First-principles data

At the LDA level, a neutral native Mo interstitial in MoW₃S₂Se₆ [Cm] (24-atom supercell, referenced to the pure elements) (remark: doubtful: it includes the strain energy of another functional's geometry) shows a formation energy of 3.2 eV.